First-principles data

[PBEsol] rutile TiO2 supercell (8 formula units) containing 1 oxygen vacancy and 1 Mg substituting for Ti, most stable candidate in the search, 0% biaxially strained (001) layer with Cm symmetry, rutile prototype axes with b ≥ a (remark: not checked against measurements; undoped rutile TiO2 comes out much too soft; includes local shifts around the defects): mean polar displacement of Ti along a = 0.001 Å, mean polar displacement of Ti along b = 0.001 Å, mean polar displacement of Ti along c = 0.099 Å
[rev-vdW-DF2 with HSE06 band edges] rutile tin dioxide (No. 136), interstitial K atom, using elemental reference phases for the atomic chemical potentials (remark: a lower state may be missing; not checked against measurements): formation energy with Fermi level in mid gap = 2.63 eV, most stable charge with Fermi level in mid gap = 1 e
[HSE06 at r2SCAN's lattice] HfZrO4 (Pc), C on O's site next to interstitial H, polar orthorhombic phase, Hf and Zr in alternate (001) planes, charge +1, at a 3-fold site of O, C1 symmetry (remark: the structure may be metastable in r2SCAN): bond length H-C (at the defect) = 1.091 Å
[LAK + Landauer transport] N at the symmetric (10-11)[1-210] tilt GB in Ru (hcp), interstitial occupancy, solute areal density of 1.52×10¹⁴ cm⁻² (remark: the same calculation in r2SCAN missed its lab check on pure metals' clean boundaries; may not be converged): specific resistance added to the clean boundary's = 0.135 fΩ m², specific resistance = 0.422 fΩ m², mean electron reflection probability = 40.7 %, Landauer conductance per area = 0.9654 ×10¹⁵ S/m²
[ωB97M-V/SMD//B3LYP-D4 with no outer waters] [Zr(C2H3O2)(OH)(H2O)6]²⁺ in aqueous solution, dodecahedral, singlet, ligand bound by 1 carboxyl O; ligand, in any protonation state: acetate: Wiberg bond order from Zr to the ligand's carboxyl O = 0.58, Wiberg bond order from Zr to hydroxide = 0.93, lowest Wiberg bond order from Zr to water = 0.31, highest Wiberg bond order from Zr to water = 0.36
[ωB97M-V/SMD//B3LYP-D4 with no outer waters] aqueous conversion of [MoO3(H2SiO4)]²⁻ (tetrahedral, singlet, ligand bound by 1 O, protonated at O ×2) to [MoO3(H3SiO4)(OH)]²⁻ (trigonal bipyramidal, singlet, ligand bound by 1 O, protonated at O ×3), balanced by liquid water; ligand, in any protonation state: silicate (remark: not checked against measurements): standard Gibbs energy change at 25 °C = 12.1 kJ/mol
[scalar-relativistic MP2] isolated neutral H–W atom pair, lowest-energy electronic solution found, vs. two non-interacting atoms (remark: not checked against measurements; lacks spin-orbit coupling, which matters here): interaction energy (0.5 Å apart) = 129.2 eV, interaction energy (0.6 Å apart) = 72.38 eV, interaction energy (0.7 Å apart) = 41.88 eV, interaction energy (0.8 Å apart) = 24.63 eV, interaction energy (0.9 Å apart) = 14.23 eV, interaction energy (1 Å apart) = 7.721 eV
[r²SCAN] non-crystalline In–Ga–Zn oxide with [In]:[Ga]:[Zn] = 1:3:6, Zn atom (bonded to 4 O; 2.59 Å from the defect) at interstitial H (charge +1; as a hydroxyl; nearest metals Ga at 2.4 Å, Zn at 2.4 Å, Zn at 2.6 Å, Ga at 3.2 Å and Zn at 3.4 Å) (remark: such values missed their lab check; a learned potential made the glass; the sign means little, as η is near 1): quadrupole coupling C_Q of ⁶⁷Zn = 32.9 MHz, field-gradient asymmetry η = 0.91
[RPBE//rev-vdW-DF2] Pt2Si (diplatinum silicide) (No. 139), (001) slab, outer planes as cut: Si/Pt2/Si/Pt2 at depths of 0.0/1.5/3.0/4.5 Å, axes: 4.0 × 4.0 × 6.0 Å (remark: not checked against measurements): surface energy (at mid-range chemical potentials) = 1.47 J/m²
[LAK on r2SCAN geometries] non-crystalline In–Ga–Zn oxide with [In]:[Ga]:[Zn] = 1:4:1, Ga atom (bonded to 5 O; 3.55 Å from the defect) at interstitial H (charge -1; as H on metal; nearest metals Ga at 1.6 Å, Ga at 1.7 Å, Ga at 2.9 Å, Ga at 3.1 Å and Ga at 3.2 Å) (remark: such values missed their lab check; a learned potential made the glass; usually not the lowest form at this charge; the sign means little, as η is near 1): quadrupole coupling C_Q of ⁷¹Ga = -8.7 MHz
[r2SCAN-D4//ωB97X-D3(BJ)] gaseous RuCl2(NH2)⁺, triplet, cation of: amidodichlororuthenium: electronic energy of the quintet relative to the triplet = 0.27 eV
[HSE06] c-silicon, pair made of N at a substitutional site and an interstitial F atom, most stable configuration of each charge state: relaxation volume (charge 0) = -9.7 Å³, slope of the formation energy with tensile biaxial strain in the (001) plane (charge 0, minimum over orientations) = 61 meV/%, slope of the formation energy with tensile biaxial strain in the (001) plane (charge 0, maximum over orientations) = 102 meV/%, slope of the formation energy with tensile strain under uniaxial stress along [110] (charge 0, minimum over orientations) = -86 meV/%, slope of the formation energy with tensile strain under uniaxial stress along [110] (charge 0, maximum over orientations) = 143 meV/%
[rev-vdW-DF2//r2SCAN+rVV10] CF3 on bare TiO2 anatase (101), associative (non-dissociative) adsorption at 0.86 nm⁻² (remark: not checked against measurements; a self-trapped state could be lower; the gap nearly closes, so it's sensitive to the cell and method): adsorption energy (negative if bound) = -2.07 eV
[HISS] monoclinic hafnium oxide (No. 14), pair made of a Sn-on-Hf substitution and the O vacancy, at the O site with 3 Hf neighbors (average distance 2.08 Å), spin moment 0 μB in the +2 charge state and 1 μB in the +1 charge state, with the +1 charge state in a metastable structure (remark: one charge is never the lowest (negative U); such values missed their lab check): relaxation energy (charge +2, from the geometry of charge +1) = 1.78 eV, Huang Rhys factor (charge +2, from the geometry of charge +1) = 55, effective phonon energy (charge +2, along the +2/+1 configuration coordinate) = 29 meV, relaxation energy (charge +1, from the geometry of charge +2) = 1.62 eV, Huang Rhys factor (charge +1, from the geometry of charge +2) = 49, effective phonon energy (charge +1, along the +2/+1 configuration coordinate) = 29 meV
[r2SCAN+rVV10] amorphous SiOₓ with x = 1.75 (modelled as Si40O70), reaction Si-O + NH3 → Si-NH2 + H-O of one molecule with one Si-O bond, at one 1.63 Å bond picked for a low product, with the attacked Si bonded to 4 O, and the leaving O to 2 Si at an angle of 139° to the bond (remark: this method missed its lab check on reaction energies; the glass is a bond-switching model): reaction energy (from the free gas and the empty glass, negative if favourable) = -0.24 eV
[LAK on r2SCAN geometries] amorphous-phase Ga2O3, O atom (bonded to 3 Ga; to 4 Ga without the defect; 3.02 Å from the defect) at interstitial H (charge -1; as a hydroxyl; nearest metals Ga at 2.6 Å, Ga at 2.6 Å, Ga at 2.8 Å, Ga at 2.8 Å and Ga at 2.9 Å) (remark: such values missed their lab check; a learned potential made the glass; metals trap two of the electrons, and in HSE06 such forms are almost never as stable as charge +1): quadrupole coupling C_Q of ¹⁷O = -3.27 MHz
[rev-vdW-DF2] transition state of nitrogen in-diffusion at the Al–Ni-terminated NiAl(110) surface, 1.4 N/nm², most stable subsurface site at depth ≤ 2.15 Å ↔ most stable site at depth 2.15–4.3 Å: vibrational frequency of N in the fixed host (lower of two modes across the path) = 546 cm⁻¹, vibrational frequency of N in the fixed host (higher of two modes across the path) = 649 cm⁻¹
[r²SCAN] low-density a-InGaZnO4 model with ρ = 5.24 g·cm⁻³, O atom (bonded to 1 In and 2 Ga; 3.30 Å from the defect) at an O vacancy holding one H (charge -1; as H on metal; the missing O was bonded to 1 Ga and 2 Zn; nearest metals Zn at 1.3 Å, Zn at 1.6 Å, Ga at 1.7 Å, In at 3.1 Å and Zn at 3.5 Å) (remark: not checked against measurements; a learned potential made the glass; metals trap two of the electrons, and in HSE06 such forms are almost never as stable as charge +1; without the cell's charged background, about 0.2 eV higher per unit of positive charge; with the core hole its sign may differ): initial-state O 1s binding-energy shift (relative to its element's mean in the defect-free film) = -0.18 eV, initial-state O 1s binding-energy shift (relative to the same atom without the defect) = -0.34 eV
[r2SCAN with semicore states] non-crystalline In-Ga oxide of metal composition In:Ga = 1:2, O atom (bonded to 3 Ga at 1.83 to 1.95 Å), quenched structure 2, no defects (remark: such values missed their lab check; a learned potential made the glass): quadrupole coupling C_Q of ¹⁷O = 6.11 MHz
[PBE0-D3(BJ)/SMD//B3LYP-D4] aqueous cleavage of the Si-O bond of Si(OH)-O at a corner of the cube Si8O12, whose other corners bear H (a cluster model of SiO2) by F⁻, 3 extra explicit H2O, [etchant] = 1 M, associative pathway (remark: this method missed its lab check; B3LYP-D4 and ωB97M-V disagree, so the saddle may be misplaced): Gibbs energy barrier at 25 °C (largest rise from the reactants or any minimum reached first) = 119.0 kJ/mol, log10 of the Eyring rate per bond in s⁻¹ (25 °C, 1 mol/L of etchant) = -8.1
[ωB97M-V/C-PCM//B3LYP-D4] aqueous reaction with reactants H2O and Si(OH)(NHSiH3)3 and products SiH3(NH2) and Si(OH)2(NHSiH3)2, in pure water, 1 M undissociated molecules, continuum solvation only (remark: checked against only a few measurements): Gibbs energy of reaction at 25 °C = -41.7 kJ/mol
[r2SCAN+rVV10//rev-vdW-DF2] scission of surface-bound Ti(HI)(NH)I into surface-bound Ti(NH)I and HI on the N/Ti termination of TiN(100) (remark: the same calculation in rev-vdW-DF2 missed its lab check; the top lies below the separated reactants or products): activation barrier from the adsorbed reactant = 0.20 eV
[ωB97M-V//ωB97X-D3(BJ)] gaseous Ta(NEtMe), name: (ethylmethylamido)tantalum: ground-state spin multiplicity = 3
[PBEsol ΔSCF on r2SCAN+rVV10 geometries] amorphous SiO2 with a surface OH density of 4.1 nm⁻², Hf atom (in C8H20HfO4; bonded to 4 O, and to O of the surface) of reacted Hf(OEt)4 (split into C6H15HfO3 (on O) and C2H5O (on Si)), at a coverage of 0.34/nm² (remark: not checked against measurements; one small patch, and a learned potential made the glass; the surface is metastable, as it has a lower form; other products may be lower; less sure for a transition metal in a compound): core-level Hf 4f7/2 binding-energy shift (relative to Hf bonded to 4 O in gaseous Hf(OEt)4) = -0.13 eV